- FrNpSe$_2$ in P6$_3$/mmc: r²SCAN+rVV10 valence-band hole effective mass within the ab plane 1.1 mₑ
- Sr2Rh4GaAs3 in P-4m2: r²SCAN real permittivity ε′ at 633 nm -3.5, ε$_2$ at 633 nm 13
- HgAsP in P$\bar{1}$: r²SCAN+rVV10 Drude plasma frequency 4.34 eV, rms Fermi velocity ⟨v_F²⟩^(1/2) 7.52 ×10⁵ m/s, ρ$_0$ × λ 21.7 ×10⁻¹⁶ Ω m², ħω_p,min 3.46 eV, maximum Drude plasma frequency 5.17 eV, product of resistivity and electron mean free path along the most favourable axis 16.3 ×10⁻¹⁶ Ω m²
- RaHgBr4 in I41/amd: r²SCAN+rVV10 shifted to the HSE06 gap static index of refraction (electronic only) 1.83, ε$_∞$ 3.34, refractive index n (λ = 589 nm) 1.90, Δn(λ → ∞) 0.103, birefringence at 589 nm 0.124, Abbe number 15
- BiCu$_3$Ni$_4$O$_{12}$ in Im$\bar{3}$: r²SCAN+U interband contribution to ε$_2$ at 3 eV 6.9, interband contribution to ε$_2$ at 5 eV 3.6
- manganese(II) phosphide (Mn$_3$P$_2$) in C2/m: r²SCAN shortest Mn–P bond length 2.27 angstrom
- NiPdTaTe$_3$ in P2$_1$/m: HSE calculated band-gap energy (incl. SOC) 0.00 eV
- Ba2Na3S6U in C2/m, #12: r²SCAN+rVV10 Ba-site V$_{zz}$ 6.97 ×10²¹ V/m², η$_Q$(Ba) 0.44, magnitude of C$_Q$(Ba) 39.8 MHz, highest-frequency Ba NQR line 20.5 MHz